With DFT-PBE, we obtain for ordered AlAs0.75P0.25 (P-43m) (remark: doubtful: it includes the strain energy of another functional's geometry) a ΔE_mix vs. F-43m AlP and F-43m AlAs of 5.992 meV atom⁻¹.